First-principles data

Compound & Symmetry & System & Theory & Remark & d(Mg–C) for the 2 closest C neighboring Mg or its starting site [Å] & Mg–C stretching force constant for the 2 nearest C atoms among the neighbors of Mg and of its initial site [eV/Å²] & d(Mg–C) for the 3rd closest C neighboring Mg or its starting site [Å] & Mg–C bond-stretching force constant (3rd closest C atom among the neighbours of Mg and of its original site) [eV/Å²] & d(Mg–Si) for the 2 closest Si neighboring Mg or its starting site [Å] & Mg–Si stretching force constant for the 2 nearest Si atoms among the neighbors of Mg and of its initial site [eV/Å²] \\
\hline
3C-SiC & F-43m & Mg on C's site, charge +1, 1 unpaired electron, Mg relaxed off the site, like an interstitial beside a vacancy & r²SCAN & rough, as its electronic state depends on the k-points & 2.13 & 5.1 & 2.15 & 4.3 & 2.28 & 11.3 \\